First-principles data

With r2SCAN+rVV10, we obtain for the reaction O-H* + In(NMe2)3 → O-In(NMe2)2* + HNMe2 (first ligand exchange) on OH-terminated amorphous InGaZnO4 (6.9 OH nm⁻²) (1.16 nm² cell) (remark: one patch of a glass that a learned potential made) a zero-point correction to the barrier height measured from the adsorbed reactants of -0.08 eV, a ΔZPE‡ relative to the separated reactants of -0.01 eV, a zero-point vibrational energy (ZPVE) correction to the adsorption energy prior to reaction of 0.06 eV and a zero-point energy correction to the reaction energy (separated reactants to separated products) of 0.02 eV.